HISS run on H interstitial at SiO2/polar GaN interfaces, interface 2: SiO2 on the (000-1) N-terminated face of GaN, site 4.8 Å into the GaN, bonded to 1 N at q = +1, to 3 Ga at q = -1 (remark: one site in one model; a metastable level in HSE06; the same calculation in HSE06 missed its lab check) finished: transition level above valence band of GaN (0/-1) = 2.24 eV
ωB97M-V//ωB97X-D3(BJ) run on gas-phase dissociation InMe(NMe2)2⁻ → InMe(NMe2) + NMe2⁻ (remark: not checked against measurements) finished: dissociation energy at 0 K = 2.56 eV
CCSD(T)//ωB97X-D3(BJ) run on RhCl(CO) + SiH2Cl2 → Rh(SiH2Cl)Cl2(CO) (gas phase, oxidative addition) (remark: the same calculation in ωB97M-V missed its lab check on activation energies; a large T1 diagnostic; its basis overbinds saddles with such heavy atoms, so the barrier is probably too low) finished: activation enthalpy at 298 K (from separated reactants, triplet path) = 37.3 kJ/mol
rev-vdW-DF2 run on surface reaction Si3H8(ads) + Cl(ads) → SiH3SiH2SiH2(ads) + HCl(ads) on Co/Si-terminated CoSi(100) finished: Si-H distance in the transition state (breaking bond) = 2.75 Å, H-Cl distance in the transition state (forming bond) = 1.54 Å, magnitude of the transition state's imaginary frequency (rigid slab) = 745 cm-1, net Bader charge on the adsorbate in the transition state = -0.08 e, zero-point correction to the forward barrier = -0.10 eV
ωB97M-V//PBE0-D3(BJ) run on gas-phase reaction GeCl3(NEtMe) → GeCl3 + NEtMe (remark: not checked against measurements) finished: bond dissociation enthalpy at 298 K = 296.1 kJ/mol, Gibbs energy of reaction at 298 K and 1 bar = 239 kJ/mol, Gibbs energy of reaction at 500 K and 1 bar = 199 kJ/mol, Gibbs energy of reaction at 700 K and 1 bar = 159 kJ/mol
PBEsol ΔSCF on r2SCAN+rVV10 geometries run on clean anatase TiO2(101), Br atom (bonded to Ti of the surface; accepting an H bond from O) of reacted HBr (split into Br (on Ti) and H (on O)), adsorbed at a surface density of 0.86 × 10¹⁴ per cm² (remark: not checked against measurements; other products may be lower) finished: core-level Br 3d5/2 binding-energy shift (relative to Br bonded to H in gaseous HBr) = -3.70 eV
r2SCAN+rVV10//rev-vdW-DF2 run on *HCHO → *HCO + *H on t-MoSi2(112) (tetragonal phase, Si-terminated) (remark: the same calculation in rev-vdW-DF2 missed its lab check) finished: activation barrier from the adsorbed reactant = 1.24 eV, energy of the transition state relative to the gas-phase reactant = -0.78 eV
HSE06 run on α-quartz SiO2 [P3221, #154], zinc in an interstitial position (Zn_i) (remark: a lower state may be missing; a charge may not be stable; this method missed its lab check on levels) finished: zero phonon line (hole capture at charge +1) = 4.68 eV, relaxation energy (hole capture at charge +1) = 2.06 eV, mean phonon energy (hole capture at charge +1) = 58 meV, classical barrier to nonradiative capture (hole capture at charge +1) = 0.83 eV, emission peak if radiative (hole capture at charge +1) = 2.62 eV, emission width at 300 K (hole capture at charge +1) = 0.91 eV
TASK run on a C vacancy near the interface of SiO2 on 4H-SiC(11-20), 0.8 Å into the 4H-SiC from interface 2, at a site bonded to 1 O + 3 Si (remark: one site in one model; not converged with the cell's size; a charge may be bound only by the small cell; an unsure charge correction; the same calculation in HSE06 missed its lab check) finished: effective correlation energy U (charge -3) = 2.82 eV
ωB97M-V//ωB97X-D3(BJ) run on the gas-phase dissociative electron attachment e⁻ + ZnCl(OMe) → Zn(OMe) + Cl⁻ (remark: not checked against measurements) finished: thermochemical threshold energy at 0 K = 0.90 eV
r2SCAN+rVV10 run on β-Si3N4(0001) surface with OH and NH densities of 6.0 and 6.0 nm⁻², respectively, reaction O-H* + MoCp2H2 → O-MoH2(C5H5)* + CpH (MoCp2H2 = bis(cyclopentadienyl)dihydridomolybdenum), cell footprint 1.50 nm² (remark: this method missed its lab check on barriers; the slab has a lower form) finished: activation barrier (from the adsorbed state) = 1.62 eV, transition-state energy (relative to the separated reactants) = 0.76 eV
harmonic transition-state theory on rev-vdW-DF2 run on PFO* → PO* + F* on Ru(0001) (remark: this method missed its lab check on barriers) finished: log10 of the forward rate constant in s⁻¹ (200 °C) = 4.5, log10 of the forward rate constant in s⁻¹ (300 °C) = 6.1, log10 of the forward rate constant in s⁻¹ (400 °C) = 7.2, log10 of the backward rate constant in s⁻¹ (300 °C, per site at unit coverages) = 6.8
HSE06 on r2SCAN geometries run on amorphous In-Ga-Zn oxide (In:Ga:Zn = 2:1:2), O atom (bonded to 3 In and 1 Zn; 2.74 Å from the defect) at an O vacancy (charge 0; the missing O was bonded to 2 In and 2 Zn; nearest metals Zn at 1.6 Å, Zn at 1.7 Å, In at 1.9 Å, In at 2.6 Å and Ga at 3.4 Å) (remark: such values missed their lab check; a learned potential made the glass) finished: quadrupole coupling C_Q of ¹⁷O = -1.98 MHz
RPBE//rev-vdW-DF2 run on adsorbed layer of O atoms on Si-terminated tetragonal WSi2(112), 1.24 nm² of surface per periodic cell (remark: not checked against measurements; lies above a mixture of thinner and denser layers in rev-vdW-DF2) finished: mean formation energy per adsorbate (2.4 per nm², against O2(g)) = -3.01 eV, mean formation energy per adsorbate (4.8 per nm², against O2(g)) = -3.10 eV
r2SCAN+rVV10 run on hydrogen-passivated Si(100)-2×1 surface with one hydrogen atom on each dimer atom, etch step (*Si)2(*SiH)SiH + NF2(g) → (*Si)2(*SiH)Si• + NHF2(g) (NF2• taking H), computational cell spanning 1.18 nm² in the surface plane (remark: its k-points omit Γ, so the gap may be too wide) finished: highest occupied level of the slab (before the step, relative to vacuum) = -5.25 eV, lowest unoccupied level of the slab (before the step, relative to vacuum) = -3.56 eV, highest occupied level of the slab (after the step, with any gaseous product gone, relative to vacuum) = -5.09 eV
r²SCAN run on excess nitrogen atom in a-Ru50Ta50, in one cell, at the highest saddle of the easiest endless path, with nearby atoms Ta 1.97, Ta 2.00, Ta 2.04, Ru 2.19 Å away (remark: a learned potential made the glass; no mode is imaginary here, as the unstable one also moves the host) finished: vibrational frequency of N in the fixed host (lowest of three modes) = 41 cm⁻¹, vibrational frequency of N in the fixed host (middle of three modes) = 498 cm⁻¹, vibrational frequency of N in the fixed host (highest of three modes) = 735 cm⁻¹
ωB97M-V/C-PCM//B3LYP-D4 run on the aqueous cleavage of the Hf-O bond of Hf(OH)2F-OHf(OH)3 (a cluster model of HfO2) by acid hydrolysis with H3O⁺, 3 further explicit waters, etchant at 1 mol/L, hydrolysis (remark: this method missed its lab check; the change with temperature is unreliable; the metal has fewer neighbors than in many solids, so may react far more easily than its film; the metal may hold too few waters; ωB97M-V's barriers on metals are below measured ones; forms with a further bridge, which can be much lower, were left out) finished: log10 of the Eyring rate per bond in s⁻¹ (80 °C, 1 mol/L of etchant) = 2.1, log10 of the Eyring rate per bond in s⁻¹ (160 °C, 1 mol/L of etchant) = 3.9
HSE06 on r2SCAN geometries run on amorphous InGaZnO4 quenched at 270 K/ps, O atom (neighbours Ga at 1.86 Å (which has 4 O), Zn at 2.06 Å (5 O), Zn at 2.13 Å (4 O), Zn at 2.15 Å (4 O); 2.4 Å from the defect) at interstitial H (charge 0; as H on metal; nearest metals Zn at 1.7 Å, Zn at 1.7 Å, Zn at 2.6 Å, Zn at 2.7 Å and Zn at 3.0 Å) (remark: a learned potential made the glass; this form is never the stable one in HSE06) finished: isotropic ¹⁷O hyperfine coupling = -36.2 MHz, principal ¹⁷O hyperfine value (smallest in size) = -21.9 MHz, principal ¹⁷O hyperfine value (middle in size) = -22.0 MHz, principal ¹⁷O hyperfine value (largest in size) = -64.8 MHz
DD-RSH-CAM run on In3AlAs4 [P-43m, #215], aluminum-site sodium (NaAl), ordered phase of the alloy (remark: a further charge may be stable) finished: highest stable charge = 0.00 e, lowest stable charge = -2 e
DD-RSH-CAM run on Y3Al5O12 garnet, aluminum-site silicon (SiAl), at the 24d position, 4 × O at ⟨d⟩ = 1.77 Å (remark: the host's gap may be too wide; this method missed its lab check) finished: transition level above valence band (+1/0) = 7.27 eV, transition level below conduction band (+1/0) = 0.81 eV
HISS run on interstitial H in amorphous Ga-Zn-O with an Ga/Zn atomic ratio of 1/5, average of all samples (remark: a learned potential made the glass; not checked against measurements; some of its traps are shallow in r2SCAN, and may ionise in a larger cell) finished: transition level below conduction band (+1/-1, between each charge's most stable site) = -0.20 eV
rev-vdW-DF2 run on adlayer of tmm on Al-terminated RuAl(100), 1.07 nm² cell, tmm: trimethylenemethane (remark: not checked against measurements) finished: mean formation energy per adsorbate (0.9 per nm², against CH4(g) and H2(g)) = 2.56 eV, mean formation energy per adsorbate (1.9 per nm², against CH4(g) and H2(g)) = 2.52 eV, mean formation energy per adsorbate (2.8 per nm², against CH4(g) and H2(g)) = 2.55 eV, mean formation energy per adsorbate (3.7 per nm², against CH4(g) and H2(g)) = 3.03 eV
r²SCAN run on monoclinic HfO2, oxygen-site carbon (CO), net charge +4, at the O lattice position having 3 Hf atoms 2.04 to 2.14 Å away (remark: such values missed their lab check) finished: initial-state O 1s binding-energy shift from the perfect crystal (one atom 1.6 Å from the defect's centre) = 3.70 eV, initial-state O 1s binding-energy shift from the perfect crystal (one atom 2.3 Å from the defect's centre, the lower in value of 2 sorts there) = 1.08 eV, initial-state O 1s binding-energy shift from the perfect crystal (one atom 2.3 Å from the defect's centre, the higher in value of 2 sorts there) = 3.38 eV, initial-state O 1s binding-energy shift from the perfect crystal (one atom 2.6 Å from the defect's centre) = 0.69 eV, initial-state O 1s binding-energy shift from the perfect crystal (one atom 2.8 Å from the defect's centre) = 1.21 eV, initial-state O 1s binding-energy shift from the perfect crystal (one atom 2.9 Å from the defect's centre, the lower in value of 2 sorts there) = 0.87 eV
PBE0-D3(BJ)//ωB97X-D3(BJ) run on the reactant complex of the gas-phase reaction Ru(EtCp)(dmpd) + C6H5OH → Ru(OC6H5)(EtCp) + Hdmpd, singlet; second reactant: a molecular model of a phenolic hydroxyl; surface modeled: an oxidised carbon mask, or a resist; Hdmpd: 2,4-dimethyl-1,3-pentadiene, dmpd: 2,4-dimethylpentadienyl (remark: not checked against measurements) finished: enthalpy at 298 K relative to the separated reactants = -38.5 kJ/mol
PBEsol run on LiNi2Si [Fm-3m, #225] finished: lattice constant a = 5.4769 Å
PBEsol on r2SCAN+rVV10 geometries run on Pt(111)/wz-Al0.67Sc0.33N(0001)/Pt(111) heterostructure under short-circuit conditions, 8 cation planes thick, ordered alloy with zigzag chains of the rarer cation, fcc Pt strained to fit the film, single domain, with 1 N added for each outermost cation at its top interface, at the bottom electrode (remark: the same calculation in r2SCAN+rVV10 missed its lab check; an interface reacted; includes any change in the interface's bonding) finished: change in the electron barrier on polarization switching (pointing away from the electrode minus toward it) = -0.34 eV
r2SCAN-D4/SMD//B3LYP-D4 with no outer waters and a literature proton hydration energy run on [Cu(C2H7NO)(H2O)2]⁺ = [Cu(C2H7NO)(OH)] + H2O + H⁺ (aqueous), ligand, in any protonation state: ethanolamine (remark: the same calculation in ωB97M-V/SMD missed its lab check; the method's mean absolute error on like measurements is 4.0 log units) finished: pKa at 25 °C = 6.1
B2GP-PLYP-D3(BJ)//ωB97X-D3(BJ) run on gas-phase ion-pair formation e⁻ + GaMe(iBu) → Ga(iBu)⁺ + CH3⁻ + e⁻ (remark: not checked against measurements) finished: thermochemical threshold energy at 0 K = 8.64 eV
PBE0-D3(BJ)//ωB97X-D3(BJ) run on the gas-phase dissociative electron attachment e⁻ + RuCp(CO)2 → RuCp(CO)⁻ + CO (remark: not checked against measurements) finished: thermochemical threshold energy at 0 K = 1.24 eV
r²SCAN run on interstitial O in amorphous In-Ga-Zn oxide (In:Ga:Zn = 1:1:2), at a site where it rests at charge 0 as a peroxide ion, with O bonded to Ga at 1.90 Å, In at 2.47 Å, and O bonded to Ga at 1.89 Å, Zn at 2.03 Å (remark: a learned potential made the glass; not checked against measurements, and a related check on crystals missed; a single hole may be bound too weakly; one site in one model; a lower form of another sort isn't counted) finished: transition level below conduction band (0/-1) = 0.03 eV, transition level above valence band (0/-1) = 1.40 eV
DLPNO-CCSD(T)/CBS//B3LYP-D4 plus ωB97M-V/SMD solvation run on the aqueous cleavage of the Si-Si bond of SiHF2-SiH3 (a cluster model of silicon) by HF2⁻, 3 further explicit waters, etchant at 1 mol/L, associative path (remark: this method missed its lab check) finished: Gibbs energy of the reactant complex relative to the separated reactants (25 °C) = 18.5 kJ/mol, Gibbs energy of the first transition state relative to the separated reactants (Si-F forms, 25 °C) = 19.0 kJ/mol, Gibbs energy of the first intermediate relative to the separated reactants (adduct, 25 °C) = -1.7 kJ/mol, Gibbs energy of the second transition state relative to the separated reactants (Si-F forms and H transfer, 25 °C) = 41.3 kJ/mol, Gibbs energy of the second intermediate relative to the separated reactants (adduct, 25 °C) = 40.1 kJ/mol, Gibbs energy of the third transition state relative to the separated reactants (Si-Si breaks, 25 °C) = 70.3 kJ/mol
vdW-DF2 run on HfCp2Cl2 adsorbed on bare RuO2(110), adsorbed without dissociation, 0.85/nm² (remark: the same calculation in r2SCAN+rVV10 missed its lab check; at best metastable, as a reacted form is lower in r2SCAN+rVV10) finished: adsorption energy (negative if bound) = -1.71 eV